Simulation summary

| crystal | case | theory | remark | Bader charge of the reacting W atom at the transition state [e] | Bader charge of the reacting Si atom at the transition state [e] | Bader charge of the reacting H atom at the transition state [e] |
|---|---|---|---|---|---|---|
| bare W(110) | reaction SiH2(NEt2)2 → SiH(NEt2)2* + H* (SiH2(NEt2)2 = bis(diethylamino)silane) at a full inhibitor layer of butanethiol (bound by BuSH → C4H9* + S* + ½ H2; 2.7 per nm²), less one molecule per cell,, 1.48 nm² cell | r2SCAN+rVV10 | an unconfirmed saddle | 0.14 | 1.89 | -0.39 |